Calculations on RhSiS (space group P2_1/c, monoclinic) (temperature: 300) with Boltzmann equation in PET-MAD, on a structure that the potential relaxed and DFT didn't yield a Tr(κ_L)/3 at 300 K (BTE, ML interatomic potential) of 19.87 W/(m K), a maximum directional lattice thermal conductivity κ_lat at T = 300 K (BTE with MLIP force constants) of 22.57 W/(m K), a Boltzmann-transport lattice thermal conductivity κ_l along the poorest-conducting direction at 300 K from a machine-learned force field of 17.08 W/(m K), a highest-to-lowest directional ratio of lattice thermal conductivity κ_l at 300 K obtained by solving the BTE with a machine learning potential (MLP) of 1.32, an isotropic average of κ_l at 300 K in the absence of isotopic disorder (MLFF-based Boltzmann transport calculation) of 20.02 W/(m K) and an average phonon linewidth-to-frequency ratio at 300 K from the Boltzmann transport equation with a machine-learned interatomic potential of 0.5 %.
With r²SCAN, we obtain for sodium tetrafluoroscandate (space group P4/nbm, tetragonal) a total magnetic moment per atom of 0.00 μB/atom.
With the Wannier-Mott model (on r2SCAN's masses and permittivity), we obtain for Sr3SnTe4 (space group Pm-3m, cubic) an a_exc (Wannier-Mott) of 109.6 Å and a Wannier-Mott exciton binding energy of 0.006 eV.
With r²SCAN, we obtain for Y5Pt2 (space group C2/c, monoclinic) a calculated density of 7.25 g/cm^3, a signed distance to the hull of all other phases (positive above) of 3 meV per atom, a cohesive energy per atom of 5.42 eV per atom and a DOS(E_F) of 1.08 per eV per atom.